{"compound": "ZrTi₃Pt₄Pd₈", "space_group": "I4/mmm", "method": "HISS", "ΔE_mix vs. P4/mmm ZrPtPd₂ and P4/mmm TiPtPd₂ [meV/atom]": 4.202}
{"compound": "ZrTiPt₂Pd₄", "space_group": "P4/mmm", "method": "RPA@r2SCAN", "ΔE_mix vs. P4/mmm ZrPtPd₂ and P4/mmm TiPtPd₂ [meV/atom]": -7.252}